DFT results

Formula; System; Method; Remark; +3/+2 transition level above the VBM of bixbyite In2O3 [eV]; +2/+1 transition level above the VBM of bixbyite In2O3 [eV]; +1/0 transition level above the VBM of bixbyite In2O3 [eV]
an O vacancy with added N near the interface of amorphous Al2O3 on bixbyite In2O3(001); 1.9 Å into the amorphous Al2O3 from interface 1; r²SCAN; "one site in one model; the glass itself may hold the carrier; the same calculation in HSE06 missed its lab check"; 0.31; 1.00; 1.23